At the PBEsol on HSE06 geometries level, a H interstitial adjacent to interstitial N in AlN (charge +1, spin 1/2, about C1 symmetry, nucleus: Al with 4 N at 1.83 to 1.90 Å, 2.66 Å from the atom with the most spin) (remark: the isotropic part lacks core polarization) shows an a<sub>iso</sub>(²⁷Al) of 39.3 MHz and a ²⁷Al anisotropic hyperfine constant b (A∥ = a + 2b) of 5.86 MHz.

According to HSE06 hybrid DFT, a Fe interstitial in α-Al<sub>2</sub>O<sub>3</sub> (charge +3, spin 1/2, about Ci symmetry, nucleus: Al with 6 O at 1.80 to 2.10 Å, 2.85 Å from the atom with the most spin, mean of 2 alike, the lower in isotropic coupling's size of 2 such) (remark: the isotropic part lacks core polarization) has an a<sub>iso</sub>(²⁷Al) of 3.09 MHz and a ²⁷Al anisotropic hyperfine constant b (A∥ = a + 2b) of 1.03 MHz.